DFT results

r²SCAN run on ZB indium phosphide, Re_In defect, charge 0, atom: In with 4 P at 2.56 to 2.61 Å, 4.1 Å from the defect finished: net Bader charge on In in the ground state = 0.80 e, shift in the QTAIM atomic charge of In from its value in the defect-free crystal = -0.02 e
RPBE on r²SCAN geometries run on S-modified Cu(110) (1.4 S nm⁻² added to the bare surface), recoil ejection of S from the surface, 0.72 nm² slab at 0 K, outermost S launched along the outward normal, 5 bonds to substrate Cu (remark: the same calculation in r2SCAN missed its lab check on differences between elements' cohesive energies) finished: frozen-geometry removal energy E_rem of neutral S = 4.44 eV
HSE run on zircon-type ZrSiO4, La_Zr defect, charge 0, spin 1/2, about C1 symmetry, nucleus: O with 1 Si at 1.65 Å and 1 Zr at 2.11 Å, with the most spin (remark: the defect's images may have set the spin's place) finished: isotropic ¹⁷O hyperfine constant A_iso = -56.8 MHz, ¹⁷O dipolar hyperfine coupling T (A∥ = a_iso + 2T) = -90.7 MHz, quadrupolar coupling constant χ of oxygen-17 = -9.19 MHz, electric field gradient asymmetry parameter = 0.79, N↑ − N↓ in the atom's Voronoi cell = 0.555 electrons, l = 0 projected spin population in the atom's PAW sphere = 0.011 electrons
DD-PBE0 on HSE06 geometries run on α-alumina, (Ge_Al + Ge_Al) complex, charge -1, spin 1/2, about C1 symmetry, nucleus: O with 3 Al at 1.83 to 1.94 Å and 1 Ge at 2.05 Å, 2.05 Å from the atom with the most spin (remark: this charge is never the stable one) finished: isotropic ¹⁷O hyperfine constant A_iso = -135 MHz, ¹⁷O dipolar hyperfine coupling T (A∥ = a_iso + 2T) = -20.8 MHz, quadrupolar coupling constant χ of oxygen-17 = 2.41 MHz, N↑ − N↓ in the atom's Voronoi cell = 0.126 electrons
GGA-PBEsol run on Mo (space group Im-3m), randomly placed Pt atoms on Mo sites, 12.0 per 100 lattice sites finished: N(E_F) = 0.75 states/(eV atom)
RPBE//rev-vdW-DF2 run on the reaction AlI2* → AlI* + I* on Al/Cu-terminated η2-CuAl(001) (axes b < c < a) (remark: this method puts whole depositions too far uphill) finished: energy of reaction with all species adsorbed separately = -0.12 eV
LAK on r²SCAN geometries run on amorphous In-Ga mixed oxide with a molar In-to-Ga ratio of 3:1, metal with a share of the trapped electrons at an O vacancy holding one H (charge -1; with two electrons trapped on metals) (remark: such values missed their lab check, which had only other elements; a learned potential made the glass; most sites may ionize in a larger cell; some sites aren't minima in HSE06; some sites include a lasting rearrangement of the glass; most sites are probably less stable than at charge +1) finished: mean magnitude of the ¹¹⁵In quadrupolar coupling constant C_Q over the 6 sites coordinated by 5 O = 151 MHz
r²SCAN run on S substituting for Si at the (211) twin boundary in C11b MoSi2, substituting on the most open Si site, one solute atom per 0.85 nm² (remark: not checked against measurements) finished: segregation energy relative to a substitutional site in bulk MoSi2 (negative = favorable segregation) = -0.74 eV
HSE run on c-silicon, (Se_Si + Ni_i) complex, charge +1, spin 1/2, about Cs symmetry, nucleus: Se with 1 Ni at 2.43 Å and 4 Si at 2.46 to 2.68 Å, part of the defect, 2.49 Å from the atom with the most spin (remark: probably depends on the cell's size; the isotropic part lacks core polarization; in a test radical the isotropic part was over 25% off the all-electron value) finished: principal value of A(⁷⁷Se) with the smallest absolute value = 1847 MHz, intermediate-magnitude principal value of the ⁷⁷Se hyperfine tensor = 1863 MHz, selenium-77 hyperfine interaction tensor eigenvalue with the largest absolute value = 1871 MHz
HSE run on 4H-silicon carbide (space group P6_3mc, no. 186), (N_C + N_i) complex, at a cubic (k) C lattice site, total spin moment 0 μB in the +2 charge state and 1 μB in the +1 charge state (remark: the pair isn't bound at some charges; such values missed their lab check) finished: E_rel (q = +2, from the q = +1 geometry) = 0.48 eV, HR factor, q = +2, starting at the q = +1 geometry = 6.5, effective vibrational energy ħΩ of the charge +2 state along the +2/+1 configuration coordinate = 67 meV, E_rel (q = +1, from the q = +2 geometry) = 0.51 eV, HR factor, q = +1, starting at the q = +2 geometry = 6.6, effective vibrational energy ħΩ of the charge +1 state along the +2/+1 configuration coordinate = 72 meV
rev-vdW-DF2 run on Si2H6* dissociation to SiH3SiH2* + H* on the Ru/Si termination of CsCl-type RuSi(110), Cl-precovered at 7.2 nm⁻², surface cell area 0.97 nm² (remark: this method missed its lab check on clean surfaces' barriers; the surface itself rearranges; an adsorbate has partly split; the layer rearranges into a higher form than its reference, and a lower one may exist) finished: activation barrier for the back reaction starting from separately adsorbed products = 0.41 eV
HSE06 (partly with r²SCAN force constants) + T-matrix and Boltzmann transport run on rutile tin dioxide (space group P4_2/mnm, no. 136), Al_Sn defect, charge q = 0, spin moment 1 μ_B, n_def = 1×10²⁰ cm⁻³, orientationally averaged (remark: the same calculation in r2SCAN missed its lab check; leaves out scattering by the defect's spin or reorientation) finished: phononic thermal conductivity k_ph at 200 K = 47.6 W m⁻¹ K⁻¹, phononic thermal conductivity k_ph at 400 K = 25.5 W m⁻¹ K⁻¹, phononic thermal conductivity k_ph at 600 K = 17.5 W m⁻¹ K⁻¹